First-principles data

Compound, System, Method, Remark, abs. face-to-face vacuum-level offset [eV]
free-standing (110) slab of tetragonal (P42/nmc) Hf0.5Zr0.5O2 with 12 cation layers, "indexed on a 3.6 × 3.6 × 5.2 Å cell, Hf and Zr in alternate planes, bare", LDA on r²SCAN+rVV10 geometries, not checked against measurements; it may have no barrier to the lower form; only metastable, 0.01